{"formula": "YAlH6", "sg": "R-3m", "xc": "evGW0", "computed Eg [eV]": 4.12}